DFT results

Task: estimate the LDA+U result for the (11-20) surface of KUF6 (space group R-3) (7.7 Å film).
Answer: largest spin moment on one atom 0.826 μB

Q: What does DFT-PBEsol give for Be replacing Cu (site 1 of 5) in triclinic Cu2WO4 (space group P-1) (1/8 substitution) (remark: doubtful: the result may have an error that comes from the set-up or the analysis)?
A: The largest spin moment on one atom is 0.224 μB.

Q: What does DFT-PBEsol give for a trigonal TlMnSbI6(11-20) slab (space group P312) (slab thickness = 3.8 Å)?
A: The largest spin moment on one atom is 4.327 μB.

Task: estimate the TPSS result for rhombohedral SrB2MnO6 (space group R-3).
Answer: largest spin moment on one atom 2.708 μB

Task: estimate the MS-B86bl result for Cs2NaFeBr6 (space group I4/mmm) (remark: not the ground state).
Answer: largest spin moment on one atom 3.920 μB

Q: What does MVS give for huntite-type TmAl3B4O12?
A: The largest spin moment on one atom is 2.731 μB.

Q: What does TM give for cubic Laves phase PuAl2?
A: The largest spin moment on one atom is 5.089 μB.

Task: estimate the DFT-PBEsol result for Bi substituting for Mg (site 2 of 2) in MgS (space group Pmmn) (1 in 24) (remark: doubtful: the result may have an error that comes from the set-up or the analysis).
Answer: largest spin moment on one atom 0.281 μB